Formula & System & Theory & Remark & ²H C_Q [MHz] & EFG asymmetry parameter η \\
\hline
InGaZnO4 in a low-density amorphous state at 4.75 g/cm³ & H atom (of a hydroxyl; nearest O at 1.000 and 1.70 Å; its O has Ga at 1.87 Å (which has 4 O), Ga at 1.90 Å (4 O)) at interstitial H (charge +1; as a hydroxyl; nearest metals Ga at 2.5 Å, Ga at 2.5 Å, Zn at 2.6 Å, In at 2.9 Å and In at 3.2 Å) & LAK on r²SCAN geometries & such values missed their lab check, which had only other elements; a learned potential made the glass; the structure isn't a minimum in HSE06 & 0.192 & 0.12 \\
a-InGaO (In:Ga = 1:2) & H atom (of a hydroxyl; nearest O at 0.978 and 1.74 Å; its O has Ga at 1.92 Å (which has 5 O), In at 2.27 Å (6 O)) at interstitial H (charge -1; as a hydroxyl; nearest metals Ga at 2.3 Å, Ga at 2.6 Å, Ga at 2.7 Å, In at 2.8 Å and Ga at 3.1 Å) & LAK on r²SCAN geometries & such values missed their lab check, which had only other elements; a learned potential made the glass; metals trap two of the electrons, and in HSE06 such forms are almost never as stable as charge +1; includes a lasting rearrangement of the glass & 0.245 & 0.11 \\
amorphous In-Ga-Zn oxide (In:Ga:Zn = 2:1:2) & H atom (neighbours Zn at 1.59 Å (which has 3 O), Zn at 1.75 Å (4 O); nearest O at 2.41 and 2.54 Å) at interstitial H (charge -1; as H on metal; nearest metals Zn at 1.6 Å, Zn at 1.7 Å, Ga at 2.8 Å, Zn at 3.3 Å and Ga at 3.3 Å) & r2SCAN & such values missed their lab check, which had only other elements; a learned potential made the glass; usually not the lowest form at this charge & 0.077 & 0.26 \\
amorphous In-Ga-Zn-O (In:Ga:Zn = 10:1:1) & H atom (neighbours In at 1.92 Å (which has 5 O), In at 2.15 Å (4 O); nearest O at 2.70 and 2.76 Å) at an O vacancy holding one H (charge +1; as H on metal; the missing O was bonded to 2 In, 1 Ga and 1 Zn; nearest metals In at 2.1 Å, Zn at 2.2 Å, In at 2.2 Å, Ga at 2.4 Å and In at 3.6 Å) & LAK on r²SCAN geometries & such values missed their lab check, which had only other elements; a learned potential made the glass & 0.030 & 0.67 \\
a-GaZnO (Ga:Zn = 1:2) & H atom (of a hydroxyl; nearest O at 0.979 and 2.01 Å; its O has Ga at 1.97 Å (which has 4 O), Zn at 1.98 Å (4 O)) at interstitial H (charge +1; as a hydroxyl; nearest metals Zn at 2.3 Å, Ga at 2.4 Å, Ga at 2.8 Å, Zn at 3.0 Å and Zn at 3.1 Å) & HSE06 on r²SCAN geometries & such values missed their lab check, which had only other elements; a learned potential made the glass; includes a lasting rearrangement of the glass & 0.258 & 0.10 \\
amorphous In-Ga-Zn-O (In:Ga:Zn = 2:2:1) & H atom (of a hydroxyl; nearest O at 0.973 and 2.33 Å; its O has Ga at 2.08 Å (which has 5 O), In at 2.23 Å (6 O), In at 2.33 Å (5 O)) at interstitial H (charge +1; as a hydroxyl; nearest metals Ga at 2.5 Å, In at 2.7 Å, Ga at 2.8 Å, Zn at 2.8 Å and In at 2.9 Å) & LAK on r²SCAN geometries & such values missed their lab check, which had only other elements; a learned potential made the glass & 0.272 & 0.04 \\
amorphous In-Ga-Zn-O (In:Ga:Zn = 2:1:3) & H atom (of a hydroxyl; nearest O at 0.972 and 2.32 Å; its O has Zn at 2.01 Å (which has 4 O), Zn at 2.12 Å (4 O), In at 2.34 Å (5 O)) at interstitial H (charge -1; as a hydroxyl; nearest metals Zn at 2.4 Å, Zn at 2.6 Å, In at 2.7 Å, In at 2.7 Å and Zn at 2.8 Å) & r2SCAN & such values missed their lab check, which had only other elements; a learned potential made the glass; it may ionize in a larger cell; metals trap two of the electrons, and in HSE06 such forms are almost never as stable as charge +1; includes a lasting rearrangement of the glass & 0.283 & 0.04 \\
amorphous In-Ga-Zn-O (In:Ga:Zn = 3:1:2) & H atom (neighbours Ga at 1.68 Å (which has 4 O), In at 1.90 Å (5 O), Zn at 2.16 Å (4 O); nearest O at 2.41 and 2.44 Å) at interstitial H (charge -1; as H on metal; nearest metals Ga at 1.7 Å, In at 1.9 Å, Zn at 2.2 Å, Ga at 3.0 Å and In at 3.4 Å) & r2SCAN & such values missed their lab check, which had only other elements; a learned potential made the glass; the structure isn't a minimum in HSE06; usually not the lowest form at this charge & 0.077 & 0.27 \\
amorphous In-Ga oxide (In:Ga = 3:1) & H atom (of a hydroxyl; nearest O at 0.972 and 2.53 Å; its O has In at 2.15 Å (which has 6 O), In at 2.19 Å (5 O)) at interstitial H (charge -1; as a hydroxyl; nearest metals In at 2.6 Å, In at 2.6 Å, In at 3.2 Å, Ga at 3.2 Å and In at 3.3 Å) & r2SCAN & such values missed their lab check, which had only other elements; a learned potential made the glass; it may ionize in a larger cell; metals trap two of the electrons, and in HSE06 such forms are almost never as stable as charge +1 & 0.285 & 0.04 \\
amorphous In-Ga-Zn oxide (In:Ga:Zn = 2:1:1) & H atom (neighbours In at 1.80 Å (which has 4 O); nearest O at 2.52 and 2.69 Å) at an O vacancy holding one H (charge +1; as H on metal; the missing O was bonded to 3 In and 1 Zn; nearest metals In at 1.9 Å, In at 2.5 Å, Zn at 2.6 Å, In at 2.7 Å and In at 3.3 Å) & LAK on r²SCAN geometries & such values missed their lab check, which had only other elements; a learned potential made the glass; includes a lasting rearrangement of the glass & 0.045 & 0.42 \\
amorphous In-Ga-Zn-O (In:Ga:Zn = 5:1:6) & H atom (neighbours Zn at 1.63 Å (which has 3 O), Zn at 1.65 Å (3 O), In at 2.40 Å (3 O); nearest O at 2.45 and 2.72 Å) at an O vacancy holding one H (charge -1; as H on metal; the missing O was bonded to 2 In and 2 Zn; nearest metals Zn at 2.0 Å, Zn at 2.1 Å, In at 2.1 Å, In at 2.3 Å and In at 3.7 Å) & LAK on r²SCAN geometries & such values missed their lab check, which had only other elements; a learned potential made the glass; metals trap two of the electrons, and in HSE06 such forms are almost never as stable as charge +1; includes a lasting rearrangement of the glass & -0.055 & 0.77 \\
amorphous In-Ga-Zn oxide (In:Ga:Zn = 4:1:1) & H atom (neighbours In at 1.87 Å (which has 5 O), In at 2.23 Å (5 O), In at 2.25 Å (4 O); nearest O at 2.52 and 2.59 Å) at an O vacancy holding one H (charge -1; as H on metal; the missing O was bonded to 4 In; nearest metals In at 1.8 Å, In at 2.0 Å, In at 2.6 Å, In at 2.8 Å and In at 3.4 Å) & HSE06 on r²SCAN geometries & such values missed their lab check, which had only other elements; a learned potential made the glass; it may ionize in a larger cell; metals trap two of the electrons, and in HSE06 such forms are almost never as stable as charge +1 & 0.030 & 0.56 \\
amorphous In-Zn oxide (In:Zn = 5:1) & H atom (of a hydroxyl; nearest O at 0.991 and 1.77 Å; its O has In at 2.19 Å (which has 6 O), Zn at 2.24 Å (4 O), In at 2.27 Å (6 O)) at interstitial H (charge -1; as a hydroxyl; nearest metals Zn at 2.1 Å, In at 2.5 Å, In at 2.5 Å, In at 2.6 Å and In at 3.2 Å) & r2SCAN & such values missed their lab check, which had only other elements; a learned potential made the glass; it may ionize in a larger cell; metals trap two of the electrons, and in HSE06 such forms are almost never as stable as charge +1 & 0.217 & 0.05 \\
amorphous In-Zn oxide (In:Zn = 1:3) & H atom (neighbours Zn at 1.64 Å (which has 3 O), In at 1.89 Å (5 O); nearest O at 2.59 and 2.64 Å) at an O vacancy holding one H (charge -1; as H on metal; the missing O was bonded to 2 In and 2 Zn; nearest metals Zn at 1.8 Å, In at 2.0 Å, In at 2.3 Å, Zn at 2.4 Å and Zn at 3.3 Å) & r2SCAN & such values missed their lab check, which had only other elements; a learned potential made the glass; it may ionize in a larger cell; metals trap two of the electrons, and in HSE06 such forms are almost never as stable as charge +1 & 0.076 & 0.18 \\
amorphous In-Ga-Zn-O (In:Ga:Zn = 1:3:2) & H atom (neighbours In at 1.86 Å (which has 3 O), In at 1.98 Å (5 O); nearest O at 2.50 and 2.59 Å) at an O vacancy holding one H (charge -1; as H on metal; the missing O was bonded to 2 In, 1 Ga and 1 Zn; nearest metals In at 2.0 Å, In at 2.2 Å, Ga at 2.2 Å, Zn at 2.3 Å and Ga at 3.5 Å) & HSE06 on r²SCAN geometries & such values missed their lab check, which had only other elements; a learned potential made the glass; metals trap two of the electrons, and in HSE06 such forms are almost never as stable as charge +1 & 0.061 & 0.33 \\
amorphous In-Ga-Zn oxide (In:Ga:Zn = 1:1:2) & H atom (neighbours Ga at 1.62 Å (which has 3 O), Ga at 1.78 Å (4 O); nearest O at 2.48 and 2.50 Å) at an O vacancy holding one H (charge -1; as H on metal; the missing O was bonded to 2 Ga and 1 Zn; nearest metals In at 1.8 Å, Zn at 2.1 Å, Ga at 2.7 Å, In at 3.0 Å and Ga at 3.1 Å) & LAK on r²SCAN geometries & such values missed their lab check, which had only other elements; a learned potential made the glass; it may ionize in a larger cell; metals trap two of the electrons, and in HSE06 such forms are almost never as stable as charge +1 & 0.085 & 0.21 \\
amorphous In-Ga-Zn oxide (In:Ga:Zn = 1:1:4) & H atom (of a hydroxyl; nearest O at 0.984 and 1.85 Å; its O has Zn at 2.02 Å (which has 4 O), Zn at 2.14 Å (3 O), In at 2.16 Å (5 O)) at interstitial H (charge -1; as a hydroxyl; nearest metals Ga at 2.5 Å, Zn at 2.6 Å, Zn at 2.6 Å, In at 2.6 Å and Zn at 2.7 Å) & HSE06 on r²SCAN geometries & such values missed their lab check, which had only other elements; a learned potential made the glass; it may ionize in a larger cell; metals trap two of the electrons, and in HSE06 such forms are almost never as stable as charge +1 & 0.235 & 0.03 \\
Ga2O3 with an amorphous structure & H atom (of a hydroxyl; nearest O at 0.981 and 1.54 Å; its O has Ga at 1.93 Å (which has 5 O), Ga at 1.96 Å (5 O)) at interstitial H (charge -1; as a hydroxyl; nearest metals Ga at 2.4 Å, Ga at 2.5 Å, Ga at 2.5 Å, Ga at 2.6 Å and Ga at 2.7 Å) & HSE06 on r²SCAN geometries & such values missed their lab check, which had only other elements; a learned potential made the glass; metals trap two of the electrons, and in HSE06 such forms are almost never as stable as charge +1; includes a lasting rearrangement of the glass & 0.225 & 0.04 \\